{"compound": "α-cristobalite SiO2(101) at a coverage of 4.9 NH2 nm⁻²", "system": "band of the C-C stretch of CH3 bonded to C (mixed with the N-C stretch of CH2 bonded to C and N; the lower in wavenumber of 2 such; 2 modes per cell) at the reacting site after the step N-H* + Hf(NEtMe)4 → N-Hf(NEtMe)3* + HNEtMe, 1.6 nm² per periodic cell", "method": "r2SCAN+rVV10", "remark": "such values missed their lab check in r2SCAN+rVV10; one of several forms of this termination; the product may have lower forms", "intensity-weighted centroid of the harmonic frequencies [cm^-1]": 883, "ν̃_harm with H replaced by ²H [cm^-1]": 732}